LAK on r2SCAN geometries predicts that an O atom (bonded to 3 In and 1 Ga; 3.35 Å from the defect) at an O vacancy holding two H (charge +2; as one H on metal and a hydroxyl; the missing O was bonded to 3 In and 1 Ga; nearest metals In at 2.1 Å, In at 2.2 Å, Ga at 2.3 Å, In at 2.4 Å and Ga at 3.4 Å) in amorphous InGaZnO4 (remark: such values missed their lab check; a learned potential made the glass) has a ¹⁷O quadrupolar coupling constant C_Q of -2.03 MHz.